Calculated properties

Lanthanum substituting for aluminum (LaAl) in cubic ordered In0.25Al0.75P (P-43m, cubic) (ordered phase of the alloy) was studied in DD-RSH-CAM, where its nearest-neighbour distance d_NN of La (neighbour: P), charge +1 equals 2.74 Å, its Δr(La) from the lattice site, q = +1 equals 0.41 Å, its nearest-neighbour distance d_NN of La (neighbour: P), charge 0 equals 2.76 Å and its Δr(La) from the lattice site, q = 0 equals 0.07 Å. Hydrogen at an interstitial site (H(i)) in GaP (total spin moment of 1 μB in the 0 charge state and 0 μB in the -1 charge state, with a metastable structure in the 0 charge state) was studied in HISS + one-dimensional multiphonon theory with HSE06 coupling (remark: one charge is never the lowest (negative U); from an extrapolated curve; such values missed their lab check badly, and real capture can be far faster), where its direct non-radiative multiphonon capture cross-section for holes at room temperature, defect initially in charge state -1 equals 2e-15 cm². An O atom (bonded to 2 In, 1 Ga and 1 Zn at 1.95 to 2.27 Å) in amorphous InGaZnO_x (In/Ga/Zn molar ratio 5/1/6) (pristine, quenched model 6) was studied in LAK on r²SCAN geometries (remark: such values missed their lab check; a learned potential made the glass; the sign means little, as η is near 1), where its C_Q(¹⁷O) equals 2.15 MHz. Interstitial B in rock-salt PbSe (Fm-3m) was studied in r²SCAN+rVV10 with HSE06 band edges (remark: a lower state may be missing; a further charge may be stable; this method missed its lab check), where its highest stable defect charge state equals 3 e and its lowest stable defect charge state equals 0.00 e. Within HSE, sodium substituting for magnesium (NaMg) in MgO (charge 0, spin 1/2, about Cs symmetry, nucleus: Mg with 6 O at 2.02 to 2.13 Å, 2.13 Å from the atom with the most spin) (remark: HSE06, which gave the structure, may spread the hole too far; its structure isn't quite that of the measured centre; the isotropic part lacks core polarization) is found to have a ²⁵Mg isotropic hyperfine coupling constant of 7.07 MHz and an axial component b of the ²⁵Mg hyperfine tensor (A_∥ = A_iso + 2b) of -0.66 MHz. Within PBEsol with a finer k-mesh on r²SCAN+rVV10 geometries, a shorted metal-ferroelectric-metal structure of Pca2_1 HfO2(111) with Ru(0001) as top and bottom electrodes (6 cation planes thick, hcp Ru strained to fit the film, abrupt single-domain model, polarization counted from cubic fluorite, with 1/2 O added for each outermost cation at its top interface, at the top electrode) (remark: the same calculation in r2SCAN+rVV10 missed its lab check; includes any change in the interface's bonding) is found to have a change in electron Schottky barrier height on polarization reversal (P away from minus toward the electrode) of -0.11 eV. An ordered monolayer of the amine C10H6F17N (R-NH2 → RNH2*, R = 1H,1H,2H,2H-perfluorodecyl) on clean silver (111) surface (2.78 molecules per square nanometre, with 1 in the computational cell) was studied in BEEF-vdW on rev-vdW-DF2 geometries (remark: this kind of calculation missed its lab check; such changes were mostly too negative), where its change in work function after coating (Δφ) equals -0.85 eV. Silver substituting for zinc (AgZn) in ZnSe (lowest-energy configuration for each charge state) was studied in HSE (remark: not checked against measurements), where its P_min (q = 0), lowest principal value of the elastic dipole tensor P_ij (P > 0 for expansion) equals 0.2 eV, its intermediate eigenvalue of the elastic dipole tensor in charge state 0 (positive for lattice expansion) equals 3.7 eV and its largest eigenvalue of the defect force-dipole tensor at charge 0 (positive when the defect expands the lattice) equals 3.7 eV. Within DD-PBE0 on HSE06 geometries, a carbon–tantalum defect pair (CO–TaHf) in orthorhombic HfO2 (Pca21, orthorhombic) (charge 0, spin 1/2, on the O site with 3 Hf at a mean 2.10 Å, about C1 symmetry, nucleus: Ta with 1 C at 1.96 Å and 6 O at 2.04 to 2.25 Å, part of the defect, 1.96 Å from the atom with the most spin) (remark: transition-metal guests' couplings missed their lab check; this charge is never the stable one; much of the isotropic part may be the PAW potential's error; the PAW potential made test molecules' isotropic parts too large; the electron may be partly the host's own; the orbital term is left out, and may be large; the isotropic part lacks core polarization) is found to have a Fermi contact term of the ¹⁸¹Ta hyperfine coupling of -76.2 MHz. Within r²SCAN+rVV10 on rescaled rev-vdW-DF2 geometries, Rh_Si in tetragonal MoSi2(110) (Mo/Si termination, site depth 4.5 Å) (remark: the same calculation in rev-vdW-DF2 missed its lab check on pure metals) is found to have a substitutional formation energy E_form (Rh supplied by solid rhodium, Si removed to solid silicon) of 2.78 eV. A Ga atom (bonded to 4 O at 1.85 to 1.91 Å) in amorphous InGaZnO_x (In/Ga/Zn molar ratio 10/1/1) (pristine, quenched model 6) was studied in LAK on r²SCAN geometries (remark: such values missed their lab check; a learned potential made the glass), where its ⁷¹Ga QCC (C_Q) equals 18.0 MHz. Y-substituted polar orthorhombic HfO2 with Y on 12.5% of cation sites and 3.12% of the O sites vacant to compensate it (biaxially strained (0%) (111) film, single Hf28Y4O62 SQS, coherent polarization reversal by exchange of the polar and nonpolar spacer layers) was studied in LDA (remark: not checked against measurements), where its ferroelectric switching energy barrier equals 47.0 meV per formula unit, its energy of the switched state relative to the initial state, with the dopant sites unchanged equals 44.1 meV per formula unit and its c-axis spontaneous polarization, half the polarization change on switching equals 43.3 μC/cm2. Within HSE, rhodium substituting for gallium (RhGa) in monoclinic InGaZnO4 (P2/m, monoclinic) (Ga and Zn ordered in rows, charge 0, spin 1, about Cs symmetry, nucleus: Ga with 5 O at 1.90 to 2.08 Å, 3.07 Å from the atom with the most spin) (remark: the isotropic part lacks core polarization) is found to have a ⁶⁹Ga A-tensor eigenvalue of least magnitude of -9.10 MHz, a middle principal value of A(⁶⁹Ga) by magnitude of -10.4 MHz and a gallium-69 hyperfine parameter along the principal axis of strongest coupling of -10.6 MHz. the reaction TiCl4* → TiCl3* + Cl* on Al-terminated γ-TiAl(110) precovered with 8.8 Cl per nm² (1.37 nm² cell) was studied in rev-vdW-DF2 (remark: this method missed its lab check on clean surfaces' barriers; the layer has a lower arrangement that the search missed; the surface itself rearranges; the layer rearranges into a higher form than its reference, and a lower one may exist; the search may have missed a lower arrangement of the layer; may include a further rebuilding of the surface; the layer is metastable; only an estimate, as no saddle converged), where its energy of the activated complex relative to the reactant in the gas phase equals 1.94 eV. the cleavage of the Zr-O bond in ZrF3-OSi(OH)3 (a model cluster for Zr silicate) by aqueous HCl (with 3 extra waters treated explicitly, 1 mol L⁻¹ preassembled etchant, metal first coordinates the incoming group) was studied in LC-ωPBE-D3(BJ)/SMD//B3LYP-D4 (remark: this method missed its lab check; includes the metal's uptake of water; the metal may hold too few waters; forms with a further bridge, which can be much lower, were left out), where its Gibbs free energy of the reactant complex relative to the separated reactants at 25 °C equals -63.1 kJ mol⁻¹, its ΔG of TS1 for Zr-Cl bond formation at 25 °C with respect to the separate reactants equals -20.6 kJ mol⁻¹, its Gibbs free energy of the first intermediate (bond intact, new non-water ligand on the metal) relative to the separated reactants at 25 °C equals -51.1 kJ mol⁻¹, its ΔG(IM2) relative to isolated reactants (bond unbroken, new metal-bound group other than H₂O, T = 25 °C) equals -63.3 kJ mol⁻¹, its Gibbs energy ΔG of the Zr–O bond-breaking transition state TS3 at 25 °C referenced to infinitely separated reactants equals -37.4 kJ mol⁻¹ and its relative Gibbs energy of the post-reaction complex (25 °C, separated reactants as zero) equals -64.2 kJ mol⁻¹. An ordered monolayer of the thiol C10H5F17S (R-SH → RS* + ½ H2, R = 1H,1H,2H,2H-perfluorodecyl) on clean niobium (110) surface (3.26 molecules per square nanometre, with 1 in the computational cell) was studied in optB88-vdW on rev-vdW-DF2 geometries (remark: not checked against measurements; noisy by about 0.05 eV), where its WF of the uncoated surface equals 4.70 eV. Within GGA-PBEsol, Te migration along the fcc Rh Σ11 (113)[1-10] symmetric tilt GB (remark: the same calculation in r2SCAN missed its lab check) is found to have an energy of Te in the substitutional position above its ground-state configuration there of 0.00 eV and an energy of the Te_Rh–V_Rh pair relative to the most stable Te state there of 1.08 eV. Within vdW-DF2, Zr(NMe2)4 adsorbed on clean Pt(111) (undissociated, 0.94 molecules/nm²) (remark: the same calculation in r2SCAN+rVV10 missed its lab check) is found to have an energy of adsorption, negative when adsorption is favorable of -2.55 eV. Within r²SCAN, a fluorine–scandium defect pair (FO–ScHf) in ordered Hf0.5Zr0.5O2 (Pc, monoclinic) (polar o-phase, (001) planes stacked Hf/Zr/Hf/Zr, q = -2, O site with 2 × d(Zr–O) of 2.04–2.16 Å and 1 × d(Hf–O) of 2.13 Å) (remark: such values missed their lab check) is found to have an O 1s BE shift vs. defect-free bulk in the initial-state approximation (single atom 3.2 Å from the defect centre, higher-valued of 2 environments at this distance) of -0.19 eV, an O 1s initial-state CLS (binding-energy scale, perfect-crystal reference) of one atom at a distance of 3.3 Å from the defect centre of -0.16 eV, an O 1s initial-state CLS (binding-energy scale, perfect-crystal reference) of one atom at a distance of 3.6 Å from the defect centre of -0.21 eV, a ΔE_B(O 1s) relative to the perfect crystal (initial state, mean of 2 atoms 3.8 Å from the defect centre) of -0.34 eV and an O 1s initial-state CLS (binding-energy scale, perfect-crystal reference) of one atom at a distance of 5.8 Å from the defect centre of -0.42 eV. Within optB88-vdW//rev-vdW-DF2, CH3CH2O adsorbed on a (110) molybdenum surface already carrying 2.3 acetylacetonate groups per square nanometer (1.75 nm² cell, acac: acetylacetonate) (remark: the same calculation in rev-vdW-DF2 missed its lab check on clean surfaces; the layer has a lower arrangement that the search missed; the clean surface's cell may differ in width) is found to have an adsorption energy difference from the bare surface (positive if weaker) of 0.13 eV. Within r²SCAN+rVV10 on rescaled r²SCAN geometries, B trapped at a vacancy of Si in Ti5Si3 (P63/mcm) (B next to 9 Ti, including the vacancy's formation, B taken from B2H6 with release of H2, removed Si referred to the pure element) (remark: not checked against measurements) is found to have a heat of solution without zero-point correction of 1.28 eV and an energy of dissolution (r2SCAN ZPVE included) of 0.91 eV. Within HSE, a Ge dangling bond (backed by two O and one Ge) with Sb in place of the Ge near the interface of GeO2 on Ge(001) (model 2) (1.2 Å deep in a-GeO2, measured from interface 1) (remark: one site in one model; not checked against measurements) is found to have a passivation reaction energy (negative if exothermic) exchanging atoms with rhombohedral Sb and Ge (Fermi level at mid-gap of Ge) of -0.16 eV. missing O atom with 2 H atoms added, near the boundary of amorphous HfO2 on amorphous SiO2 (2.0 Å deep in a-HfO2, measured from interface 1) was studied in r²SCAN (remark: one site in one model; a metastable level in HSE06; the same calculation in HSE06 missed its lab check), where its E_t − E_v (+2/+1), a-HfO2 equals 4.08 eV and its E_t − E_v (+1/0), a-HfO2 equals 1.69 eV. Al on Si's site next to Si on N's site in beta-Si3N4 (P63/m) (on the N site with 3 Si neighbours at a mean 1.73 Å, net spin 1 μB at charge +1 and 0 μB at charge 0) was studied in HISS (remark: one charge is never the lowest (negative U); the pair isn't bound at some charges; such barriers missed their lab check, and real ones can be far lower), where its classical barrier for hole capture at charge state 0 (configuration-coordinate diagram) equals 0.58 eV and its Marcus barrier height for hole trapping at the defect with charge 0 equals 0.32 eV. The etch step (*Ge)2(*GeI)GeI + Br(g) → (*Ge)2GeIBr + *GeI• (Br• breaking the Ge-Ge dimer bond) on mono-I-terminated Ge(100)-(2×1) (one I bonded to each dimer atom) (1.28 nm^2 surface supercell) was studied in HSE06-D3(BJ)//r²SCAN+rVV10 (remark: this method missed its lab check on barriers; its electronic state is in doubt; semilocal DFT tends to lower or remove radicals' barriers; the etchant has already bound at the start; the saddle may be that of another motion), where its E_a (relative to an intermediate) equals 0.08 eV. Within DD-PBE0 on r²SCAN geometries, an extra Ti atom in amorphous SiOₓ with x = 1.5 (charge +1, Fermi level at mid-gap, mean over cells' lowest sites) (remark: not checked against measurements; the glass is a bond-switching model; charge or spin leaves the guest in some cells; the glass settled further in some cells) is found to have a dissolution energy with respect to a free Ti atom of -2.36 eV. a bilayer of H-MoSeTe (Se-Mo-Te from the bottom) sliding from AbA BcB to AbA CaC stacking (stacking listed bottom to top, anions in uppercase) was studied in LDA (remark: not checked against measurements; the LDA lacks long-range dispersion), where its interlayer binding energy (in AbA BcB stacking) equals 14.66 meV/Å². t-phase HfO2 (P42/nmc) with 6.25% Sr (cation-site basis) and 3.12% compensating O vacancies (O-site basis) (film constrained in plane to the (001) net of the polar phase, biaxially strained by 0%, own lowest-energy orientation, alloy modeled by one Hf30Sr2O62 SQS) was studied in r²SCAN+rVV10 (remark: this method missed its lab check; the tetragonal cell is distorted, and is tetragonal only on average), where its energy above the polar Pca2_1 film equals 1.5 meV per formula unit. Within RPBE//r²SCAN+rVV10, the etch step (*Si)(*SiH)2SiBr + HBr(g) → (*SiH)2SiBr2 + *SiH (HBr breaking the Si-Si back bond) on slab of Si(110) whose top-layer atoms are each capped with one H (supercell cross-section 1.25 nm²) (remark: not checked against measurements) is found to have a binding energy of the reactant to the surface (negative if bound) of 0.02 eV and a ΔE_rxn from isolated reactants to product of -0.05 eV. Within r²SCAN+rVV10, a neutral Al atom on C's site in clean diamond(001)-2×1 (periodic surface cell, 1.01 nm²) (remark: includes a rearrangement of the surface) is found to have a Bader charge of the Al atom (in the fourth atomic layer (under a dimer row)) of 2.46 e. Vanadium substituting for zirconium in monoclinic ZrO2 (P21/c, monoclinic) (N↑ − N↓ equivalent to 0 μB at q = +1 and 1 μB at q = 0) was studied in HISS (remark: this method missed its lab check), where its (+1/0) donor level above the valence band equals 1.82 eV and its donor ionization energy (+1/0) equals 4.31 eV. Within HISS, near-interface Ga dangling bond (N3 backbonds) + SH, Si3N4 on polar GaN (at a depth of 0.6 Å in GaN, measured from interface 1 between its Ga face (0001) and Si3N4) (remark: one site in one model; a lower structure may be missing; the passivant also bonds to other atoms; a nearby site is lower; a lower state of another sort isn't counted; its depth differs with its charge; the same calculation in HSE06 missed its lab check) is found to have a (+2/0) charge transition level above the VBM of GaN of 1.27 eV.